DFT results

When the Cu4 Ge4 Ta5(101) surface (space group #87) (3.4 Å film) is calculated with HSE06, the near-Fermi-level density of states (DOS, window half-width ≈ 0.2 eV) is 0.486 states/eV per atom.
We ran r2SCAN on the (010) surface of TiCoSi (space group P21/m) (5.5 Å film) and found that its near-Fermi-level density of states (DOS, window half-width ≈ 0.2 eV) is 0.918 states/eV per atom.
We ran r2SCAN on the Ag1 Al1 Y1(11-20) surface (space group #187) (6.9 Å film) (remark: doubtful: the cells may differ in a second way, such as a distortion that only some of them made, so their differences needn't come from the stated change) and found that its near-Fermi-level density of states (DOS, window half-width ≈ 0.2 eV) is 0.740 states/eV per atom.
When a (110)-oriented film of Ir8 V1 (about 11 Å thick ({100} on the underlying cubic axes), with Cu for the outermost Ir) is calculated with r2SCAN (remark: doubtful), the near-Fermi-level density of states (DOS, window half-width ≈ 0.2 eV) is 0.803 states/eV per atom.
When the Ir2 Ta1(010) surface (space group #65) (6.0 Å film) is calculated with r2SCAN, the near-Fermi-level density of states (DOS, window half-width ≈ 0.2 eV) is 0.987 states/eV per atom.
When Ir1 S4 Sn1 (space group #10) is calculated with r2SCAN+rVV10, the near-Fermi-level density of states (DOS, window half-width ≈ 0.2 eV) is 0.440 states/eV per atom.
We ran rev-vdW-DF2 on Rh4Ni (space group I4/m) and found that its near-Fermi-level density of states (DOS, window half-width ≈ 0.2 eV) is 1.519 states/eV per atom.
We ran HSE12 on the C2 Hf4 N3 Zr1(100) surface (space group #12) (4.7 Å film) and found that its near-Fermi-level density of states (DOS, window half-width ≈ 0.2 eV) is 0.439 states/eV per atom.
When the Ir1 La2 Pd1(010) surface (space group #11) (4.4 Å film) is calculated with r2SCAN, the near-Fermi-level density of states (DOS, window half-width ≈ 0.2 eV) is 0.668 states/eV per atom.
We ran HISS on Au2 Ni1 (space group #12) and found that its near-Fermi-level density of states (DOS, window half-width ≈ 0.2 eV) is 0.229 states/eV per atom, its spin polarization around the Fermi energy is -8.45 % and its highest spin magnetic moment among all atomic sites is 0.960 μB.
When the Ir1 Rh1(110) surface (space group #59) (11.0 Å film) is calculated with r2SCAN+SOC, the near-Fermi-level density of states (DOS, window half-width ≈ 0.2 eV) is 1.213 states/eV per atom.
We ran BLYP on the Ca1 Ga1 Rh2 Si1(100) surface (space group #129) (8.2 Å film) and found that its near-Fermi-level density of states (DOS, window half-width ≈ 0.2 eV) is 0.426 states/eV per atom.
We ran v2-sregTM on the (100) surface of CaCo2BP (space group I4mm) (5.4 Å film) and found that its near-Fermi-level density of states (DOS, window half-width ≈ 0.2 eV) is 0.576 states/eV per atom.
When the Mo1 Nb2 Zr1(110) surface (space group #123) (9.1 Å film) is calculated with LDA, the near-Fermi-level density of states (DOS, window half-width ≈ 0.2 eV) is 1.001 states/eV per atom.
When the Hf2 Rh4 Sc1 Zn1(10-10) surface (space group #166) (6.4 Å film) is calculated with PBEsol, the near-Fermi-level density of states (DOS, window half-width ≈ 0.2 eV) is 0.606 states/eV per atom.
When the face-centered cubic gold(0001) surface (9.8 Å film) is calculated with PBEsol, the near-Fermi-level density of states (DOS, window half-width ≈ 0.2 eV) is 0.306 states/eV per atom.
When Hf4In2BN (space group P-3m1) is calculated with PBEsol, the near-Fermi-level density of states (DOS, window half-width ≈ 0.2 eV) is 0.361 states/eV per atom, the Voigt–Reuss–Hill shear modulus is 85.05 GPa, the Hill-averaged Young's modulus is 209.7 GPa, the elastic stiffness coefficient c11 is 246.3 GPa, the elastic stiffness coefficient c12 is 82.49 GPa and the elastic stiffness coefficient c13 is 69.53 GPa.
We ran LDA on a (001) film of Au2Cu3Al2 (about 13 Å thick (on the ordered crystal's own axes)) and found that its near-Fermi-level density of states (DOS, window half-width ≈ 0.2 eV) is 0.372 states/eV per atom.
When Ag1 In4 (space group #87) is calculated with HSE06, the near-Fermi-level density of states (DOS, window half-width ≈ 0.2 eV) is 0.394 states/eV per atom.
When Ir2 Ru1 W3 (space group #123) is calculated with TM, the near-Fermi-level density of states (DOS, window half-width ≈ 0.2 eV) is 0.636 states/eV per atom.
When the (100) surface of ZrPd5Ag2 (space group I4/mmm) (4.0 Å film) is calculated with HSE12 (remark: doubtful), the near-Fermi-level density of states (DOS, window half-width ≈ 0.2 eV) is 0.216 states/eV per atom.
When Ir1 Ti2 V2 (space group #139) is calculated with OFR2, the near-Fermi-level density of states (DOS, window half-width ≈ 0.2 eV) is 1.003 states/eV per atom.
We ran r2SCAN on the Hf2 Mo1 Pt1 Si2(110) surface (space group #26) (10.1 Å film) and found that its near-Fermi-level density of states (DOS, window half-width ≈ 0.2 eV) is 0.610 states/eV per atom.
We ran PBEsol on the B2 C1 Nd1 Rh2(100) surface (space group #139) (5.7 Å film) and found that its near-Fermi-level density of states (DOS, window half-width ≈ 0.2 eV) is 1.169 states/eV per atom, its spin polarization around the Fermi energy is 70.37 % and its highest spin magnetic moment among all atomic sites is 3.143 μB.